With r²SCAN+rVV10 shifted to the HSE06 gap, we obtain for Sb$_2$O$_3$ (space group #12) an onset of direct absorption at 1 per μm of 4.01 eV, a calculated onset above band gap of 0.12 eV, an onset of direct absorption at 10 per μm of 4.14 eV, a direct absorption at 589 nm of 0.00 per μm and an efficiency of an ideal solar cell 0.5 μm thick by direct absorption of 0.0 %.
With DFT (r2SCAN), we obtain for LiPbRu$_2$O$_8$ (space group #12) an electrons per atom (filled shells, O 2p) of 4.7 and a band centre from the Fermi level (filled shells, O 2p) of -4.21 eV.
Calculations on C$_{12}$H$_{14}$CuF$_3$O$_2$ (space group #2) with r²SCAN+rVV10 yield a mean Bader charge (Cu) of 0.81 e, a mean Bader charge (H) of 0.05 e, a mean Bader charge (C) of 0.25 e, a mean Bader charge (O) of -1.20 e and a mean Bader charge (F) of -0.68 e.
Calculations on LiAtO3 (space group P63) with hybrid DFT (HSE06) yield a calculated least direct gap of 4.36 eV, a calculated band gap with spin-orbit coupling of 2.88 eV and a calculated least direct gap with spin-orbit coupling of 3.23 eV.
Calculations on Sr$_5$Ga$_4$ (space group #12) with DFT (r2SCAN) yield a calculated band gap of 0.00 eV.
With r²SCAN+rVV10, we obtain for K$_5$CuO$_2$S (space group #123) an electron density of states mass of 2.2 m_e, an effective density of conduction states at 300 K of 8e+19 per cm³, a distance to the next conduction band of 1.58 eV, a hole mass of 4.8 m_e, a hole density of states mass of 10 m_e and an effective density of valence states at 300 K of 7.9e+20 per cm³.
With DFT (r2SCAN), we obtain for Hf$_5$Sb (space group #12) a unscreened plasma energy of free electrons of 2.82 eV, a least unscreened plasma energy over polarisations of 2.60 eV, a lowest plasmon of 17.13 eV, a sunlight absorbed by an opaque piece of 44 %, a daylight through a 10 nm film of 25 % and a width of hyperbolic range of 0.00 eV.
Calculations on Ca$_7$Pd$_3$ (space group #186) with DFT (r2SCAN) yield a field gradient Vzz (Pd) of 4.17 ×10²¹ V/m², a field gradient's asymmetry (Pd) of 0.13, a quadrupole coupling size (Pd) of 66.5 MHz and a highest NQR line (Pd) of 19.9 MHz.